DFT results

RbIBr$_{2}$ (space group No. 140) by r2SCAN -> clamped-ion permittivity ε$_{∞}$ computed with the r2SCAN functional 5.21
PbRhNaH$_{6}$ (space group No. 216) by at 0 K, r2SCAN -> maximum r$_{ij}$^S 25.99 pm/V, n³r^S in the optimum orientation 331.7 pm/V, largest clamped electro-optic figure of merit n³r/ε with ε along the field 13.42 pm/V
Ga$_{3}$B$_{5}$P$_{8}$O$_{32}$ (space group No. 81) by r2SCAN -> formation energy per atom -2.40 eV atom⁻¹
Na2TiO3 (space group P-1) by r2SCAN -> volume 10.9 Å^3/atom
CdBa$_{2}$As$_{2}$ (space group No. 36), gap: HSE06, wavelength: 589, thickness: 500 by r2SCAN+rVV10 with independent particles and HSE06's gap, at long wavelengths -> static refractive index in the independent-particle approximation 3.06, long-wavelength birefringence in the independent-particle approximation 0.017
Cd$_{2}$MgP$_{2}$ (space group No. 164), carriers: electrons by PBEsol, with the gap widened to HSE06's -> electronic part of the relative permittivity after widening the bandgap to that of HSE06 13.3, static dielectric constant ε$_{0}$ with a scissor correction to the HSE06 gap 38.0
TaBiO$_{4}$ (space group No. 15) by r2SCAN -> K$_{0}$ 116 GPa
PbAl(OH)2F3 (space group P-1) by r2SCAN+rVV10 -> theoretical density 5.58 g/cm3, signed distance to the hull of all other phases (positive above) -14 meV/atom, cohesive energy E$_{c}$ 4.67 eV atom⁻¹; vs lab value: density = 5.47 g/cm³ (artroeite, single crystal, X-ray cell)
ordered ScSBr$_{0.5}$Cl$_{0.5}$ (space group No. 25) by scattering in proportion to the density of states in r2SCAN with spin-orbit coupling -> Seebeck coefficient at 600 K and an electron concentration of 10²¹ cm⁻³ with a scattering rate proportional to the density of states -147 uV/K, Seebeck coefficient at 600 K and a hole concentration of 10²¹ cm⁻³ with a scattering rate proportional to the density of states -2 uV/K
Ni$_{3}$Na$_{2}$S$_{4}$ (space group No. 70) by r2SCAN, of the electrons alone, at long wavelengths -> refr. index 2.842, birefringence 0.457
Ga$_{2}$As$_{2}$Te$_{5}$ (space group No. 164) by r2SCAN+rVV10 -> lowest optical phonon frequency at Γ 17 1/cm, highest phonon frequency at Γ with the non-analytical term correction 289 1/cm
hexagonal Laves phase Al$_{2}$Zr by phonons alone in r2SCAN, at 300 K -> r2SCAN electron mean free path at 300 K 14.0 nm
Lu4(BO3)2(CO3)3 (space group C2/c) by r2SCAN -> theoretical density 5.69 g/cm3, cohesive energy E$_{c}$ 6.71 eV atom⁻¹
PtPo$_{2}$ (space group No. 164) by r2SCAN+rVV10 -> theoretical density 12.28 g/cm3, signed distance to the hull of all other phases (positive above) -55 meV/atom, cohesive energy E$_{c}$ 3.96 eV atom⁻¹, density of states at the Fermi level 0.43 per eV per atom
HfPbBa$_{2}$O$_{6}$ (space group No. 148) by r2SCAN -> net spin moment 0.00 μB per atom
LiF2 (space group C2/m) by r2SCAN+rVV10 -> calculated band-gap energy 3.24 eV